First-principles data

AlIn₂GaO₆ (space group R3); LAK (remark: doubtful: it includes the strain energy of another functional's geometry); enthalpy of formation: -2.33 eV per atom